{"formula": "Ti2Si2O7", "sg": "C2/m", "case": "wavelength: 589", "xc": "HSE06 with independent particles", "absorption coefficient at 589 nm on HSE06's bands [per μm]": 0, "electronic permittivity by independent particles on HSE06's bands": 3.21, "Abbe number on HSE06's bands": 36.9}